Simulation summary

Within r2SCAN meta-GGA, an oxygen vacancy in an O-rich W(110)/m-HfO2(010)/W(110) stack (5.6 additional O per nm²) (4.6 Å from the electrode's outer plane at interface 2, in the monoclinic HfO2, at a site bonded to 3 Hf, 9.4×10¹³ per cm²) (remark: one site in one model) is found to have a defect charge state in electronic equilibrium with the electrode of 1 e, a ΔN_Bader of the electrode due to the defect (positive for electrons gained) of 0.41 and a shortest distance across the vacancy, Hf-Hf of 3.46 angstrom.

interstitial H in a stack of monoclinic HfO2(010) between TiN(001) electrodes (10.4 Å from the electrode's outer plane at interface 2, in the monoclinic HfO2, 9.4×10¹³ per cm²) was studied in HSE06 hybrid DFT (remark: one site in one model), where its defect charge state in electronic equilibrium with the electrode equals -1 e, its ΔN_Bader of the electrode due to the defect (positive for electrons gained) equals -0.48, its d(H–Hf), shortest bond of the H atom equals 1.99 angstrom and its Bader charge on H equals -0.53 e.

Within LAK, V_O defect in a stack of m-ZrO2(010) sandwiched between TiN(001) electrodes, with added O at an areal density of 5.5 nm⁻² (6.7 Å from the electrode's outer plane at interface 1, in the monoclinic ZrO2, at a site bonded to 3 Zr, 9.2×10¹³ per cm²) (remark: one site in one model) is found to have a defect charge state in electronic equilibrium with the electrode of 2 e and a ΔN_Bader of the electrode due to the defect (positive for electrons gained) of 0.77.

Within HSE06 hybrid DFT, an oxygen vacancy in a stack of a-Ta2O5 between two TiN(001) electrodes (7.4 Å from the electrode's outer plane at interface 1, in the amorphous Ta2O5, at a site bonded to 2 Ta, 8.6×10¹³ per cm²) (remark: one site in one model) is found to have a defect charge state in electronic equilibrium with the electrode of 0.00 e, a ΔN_Bader of the electrode due to the defect (positive for electrons gained) of -0.02 and a shortest distance across the vacancy, Ta-Ta of 4.05 angstrom.

La substituting for Zr in an orthorhombic Hf0.5Zr0.5O2 capacitor with TiN(111) electrodes and 5.6 additional O atoms per nm² (5.2 Å from the electrode's outer plane at interface 1, in the orthorhombic Hf0.5Zr0.5O2, at a site bonded to 7 O, 6.3×10¹³ per cm²) was studied in r2SCAN meta-GGA (remark: one site in one model; the oxide holds a little charge at the Fermi level), where its defect charge state in electronic equilibrium with the electrode equals -1 e.

Within HSE06 hybrid DFT, a vacancy on an O site in a stack of m-HfO2(010) with Pt(111) electrodes on both sides (6.3 Å from the electrode's outer plane at interface 2, in the monoclinic HfO2, at a site bonded to 3 Hf, 9.4×10¹³ per cm²) (remark: one site in one model; includes a false magnetism of the electrode) is found to have a defect charge state in electronic equilibrium with the electrode of 2 e, a ΔN_Bader of the electrode due to the defect (positive for electrons gained) of 0.89 and a shortest distance across the vacancy, Hf-Hf of 3.71 angstrom.

interstitial H in a stack of amorphous HfO2 and amorphous SiO2 between TiN(001) electrodes with 1.7 more O per nm² (10.4 Å from the electrode's outer plane at interface 2 (with the amorphous SiO2) and 0.5 Å from the boundary between the oxides, in the amorphous SiO2, 8.6×10¹³ per cm²) was studied in r2SCAN meta-GGA (remark: one site in one model; the charge is unsure), where its defect charge state in electronic equilibrium with the electrode equals -1 e.

Within LAK, La on Si's site in a stack of amorphous SiO2 between Ru(0001) electrodes with 1.1 more O per nm² (4.5 Å from the electrode's outer plane at interface 1, in the amorphous SiO2, at a site bonded to 4 O, 10.5×10¹³ per cm²) (remark: one site in one model; the defect moves or rebonds away from this site; includes another atom's leaving its site) is found to have a defect charge state in electronic equilibrium with the electrode of -1 e, a ΔN_Bader of the electrode due to the defect (positive for electrons gained) of -0.63 and a Bader charge on La of 2.20 e.

interstitial H in a Mo(110)/m-HfO2(010)/Mo(110) stack (10.2 Å from the electrode's outer plane at interface 1, in the monoclinic HfO2, 9.4×10¹³ per cm²) was studied in r2SCAN meta-GGA (remark: one site in one model), where its defect charge state in electronic equilibrium with the electrode equals -1 e, its ΔN_Bader of the electrode due to the defect (positive for electrons gained) equals -0.23, its Bader charge on H equals -0.53 e and its d(H–Hf), shortest bond of the H atom equals 1.96 angstrom.

Within HSE06 hybrid DFT, an oxygen vacancy in a stack of a-HfO2 between two Ti3AlC(001) electrodes (7.4 Å from the electrode's outer plane at interface 2, in the amorphous HfO2, at a site bonded to 3 Hf, 7.2×10¹³ per cm²) (remark: one site in one model; includes a false magnetism of the electrode) is found to have a defect charge state in electronic equilibrium with the electrode of 0.00 e, a ΔN_Bader of the electrode due to the defect (positive for electrons gained) of 0.00 and a shortest distance across the vacancy, Hf-Hf of 3.14 angstrom.

Al on Hf's site in a stack of monoclinic HfO2(001) between TaC(001) electrodes (8.7 Å from the electrode's outer plane at interface 1, in the monoclinic HfO2, at a site bonded to 7 O, 7.5×10¹³ per cm²) was studied in r2SCAN meta-GGA (remark: one site in one model), where its defect charge state in electronic equilibrium with the electrode equals -1 e, its ΔN_Bader of the electrode due to the defect (positive for electrons gained) equals -0.38, its Bader charge on Al equals 2.60 e and its d(Al–O), shortest bond of the Al atom equals 1.85 angstrom.

Within LAK, an O vacancy in a stack of monoclinic HfO2(001) between TaN(001) electrodes (6.2 Å from the electrode's outer plane at interface 2, in the monoclinic HfO2, at a site bonded to 3 Hf, 7.5×10¹³ per cm²) (remark: one site in one model) is found to have a defect charge state in electronic equilibrium with the electrode of 0.00 e.